First-principles data

r2SCAN gives the Mn4GeP(013) surface (Pnma, No. 62) a surface formation energy of 1.4 J m⁻².
r²SCAN+rVV10 gives BiGaHf2Ti4O16 (P2/c) a V/N of 11 Å^3/atom.
HSE06 predicts that NaSi3As3 (P63/m, No. 176) has a computed band gap Eg of 1.6 eV.
r2SCAN gives the Be2SnSiAs4(116) surface (I-4, No. 82) a surface formation energy of 1.0 J m⁻².
HSEsol gives InAlN2 (Pna21) a net spin moment of 0.0 Bohr magnetons per atom.
r2SCAN gives Mo11Re2Ge2 (I4/mmm, No. 139) a D_calc of 11.33 g/cm3, a ΔE vs. competing phases of 102 meV per atom, a cohesion energy of 5.64 eV atom⁻¹ and a DOS at the Fermi level of 0.60 per eV per atom.
r2SCAN predicts that RhSnBr5 (P21) has a D_calc of 4.26 g/cm3, a ΔE vs. competing phases of -7 meV per atom and a cohesion energy of 2.89 eV atom⁻¹.
r2SCAN gives Ra2Zr6N9 (P-1, No. 2) a D_calc of 7.07 g/cm3, a ΔE vs. competing phases of 3 meV per atom, a cohesion energy of 6.36 eV atom⁻¹ and a DOS at the Fermi level of 0.19 per eV per atom.
r2SCAN gives Li4MgN2 (P63mc, No. 186) a net spin moment of 0.0 Bohr magnetons per atom.
r²SCAN+rVV10 predicts that PdHf2Te2 (I4/mmm) has a bulk modulus B0 of 48 GPa.
r2SCAN gives RuTaO4 (C2/m, No. 12) (remark: the magnetic order is undecided) a largest atomic magnetic moment of 0.60 μB, a magnetization of 0.00 T, an absolute DOS spin polarization at EF of 0.00 % and a ferromagnetic stabilization energy relative to the lowest competing magnetic order of -2 meV per magnetic atom.
r2SCAN predicts that Co2Ni13 (P-1, No. 2) has a formation enthalpy of 0.0 eV atom⁻¹.
r²SCAN+rVV10 gives Na2MgTi(PO4)2(SO4) (Cc, No. 9) a net spin moment of 0.0 Bohr magnetons per atom.
r²SCAN+U gives BiFeO4 (I41md) a formation enthalpy of -1.3 eV atom⁻¹.
r²SCANh predicts that RaZn7Sc15GaO32 (Cm) has a V/N of 12 Å^3/atom.
r2SCAN gives the (101) surface of InP3N6 (I-42d) a surface formation energy of 1.9 J m⁻².